First-principles data

HfTi2O, (100) slab, about 9 Å thick (on the ordered crystal's own axes), with Ge for the outermost Ti by HSEsol+SOC => DOS near E_F (about ±0.2 eV) 0.438 states/eV per atom
orthorhombic CoNi3Ge2Si2 (Amm2), Co-site Pt (Pt_{Co}), 1 in 4 by r²SCAN+rVV10 => energy of substitution -0.43 eV
orthorhombic LaScC (Pmmn), La-site Y (Y_{La}), 1 in 12 by PBEsol => DOS near E_F (about ±0.4 eV) 0.948 states/eV per atom
Hf4FeSi (P4/mcc), (101) surface, 4.1 Å film by r²SCAN+rVV10 => DOS near E_F (about ±0.2 eV) 0.959 states/eV per atom
monoclinic Hg2Be3Se3Te2 (Cm) by r²SCAN => median optical transition energy 4.817 eV
Mg3La3PdIn2, (10-10) slab, about 13 Å thick (on the ordered crystal's own axes) by HSE06 => DOS near E_F (about ±0.2 eV) 0.853 states/eV per atom
Hf5TiRh4 (P4/mmm), (110) surface, 9.2 Å film by HSE06 => calculated VBM–CBM gap 0.00 eV
TiV7 (R-3m), neutral V vacancy (next to 1 Ti and 13 V), 32-atom cell by PBEsol => DOS near E_F (about ±0.4 eV) 1.526 states/eV per atom
Hf2AlN MAX phase (P63/mmc), neutral H interstitial, 32-atom cell, from the pure elements by r²SCAN => formation enthalpy -0.07 eV
MgIn2Po4 (I-42m), (101) surface, 5.7 Å film by HSE06 => surface energy σ 0.21 J/m^2
SrNiSi2, (11-20) slab, about 10 Å thick (on the ordered crystal's own axes), with Pd for the outermost Ni by r²SCAN => workfunction 3.45 eV
rhombohedral Pb8S3SeTe4 (R-3m), neutral vacancy on the Te sublattice (V_{Te}) (site 2 of 2), 32-atom cell by SCAN => calculated energy of the lowest unoccupied state relative to the highest occupied state 0.170 eV
Ti3Sn (Pm-3m), Bi substituting for Ti, 1 in 24 by PBEsol => DOS near E_F (about ±0.4 eV) 1.330 states/eV per atom
orthorhombic gadolinium cuprate (Gd2CuO4) (Cmce), neutral vacancy on the Gd sublattice (V_{Gd}), 28-atom cell, from the pure elements by PBEsol => formation enthalpy 12.39 eV
tetragonal Al10As8BiP (P-4) by HSE06 => conduction-band effective mass 0.29 m₀
orthorhombic Hf2ZnN (Cmcm) by r²SCAN => average volume per atom 15.5 Å³/atom
tetragonal Cs2Lu2Bi2S (I4/mmm), neutral vacancy on the Cs sublattice (V_{Cs}), 35-atom cell, from the pure elements by HSE06 (remark: doubtful: it includes the strain energy of another functional's geometry) => formation enthalpy 1.75 eV
triclinic Cd4Hf3SnO12 (P-1) by SevenNet-0 (machine-learned potential) => VRH shear modulus G 71.30 GPa, isotropic Young's modulus in the Voigt–Reuss–Hill (VRH) scheme 187.4 GPa, maximum phonon frequency at Γ (simulation cell) 734.5 cm-1, energy of mixing ΔE_mix (reference states: CdSnO3 and CdHfO3, both in space group Pnma) -4.525 meV atom⁻¹, Poisson's ratio from the Hill-averaged bulk and shear moduli 0.314, longitudinal acoustic velocity (polycrystalline average) 5.577 km/s
trigonal HfTa3C2As2 (11-20) surface (P3m1), 5.0 Å film by PBEsol => surface energy σ 2.55 J/m^2
orthorhombic SrMg2In6 (Immm), neutral vacancy on the Sr sublattice (V_{Sr}), 36-atom cell by r²SCAN-L => DOS near E_F (about ±0.4 eV) 0.384 states/eV per atom
trigonal Ti2SnS6 (P-31m) by r²SCAN+D3(BJ) => ΔH_f -1.18 eV/atom
monoclinic Mg4Se2IBr3 (Cm) by HSE06+D3(BJ) => calculated VBM–CBM gap 3.79 eV
Co2Pd3Ni3 (Cm), Ag substituting for Pd (next to 2 Co, 5 Ni and 5 Pd), 1 in 9 by vdW-DF2 => DOS near E_F (about ±0.4 eV) 1.298 states/eV per atom, electron spin polarization in an energy window around E_F -62.64 %, net μ_spin per cell 18.36 μB, maximum local spin moment 1.797 μB
trigonal Hf6NiTe2 (P31m), neutral Te self-interstitial (Te_{i}), 27-atom cell, from the pure elements by r²SCAN => formation enthalpy 3.20 eV